Computed values

Mg3Zn3S2TeSe3 (space group Cm) was studied in DFT-HSE06, where its energy of mixing from Mg3Zn3S2Te4 and Mg3Zn3S2Se4 in the Cm structure equals 1.118 meV/atom.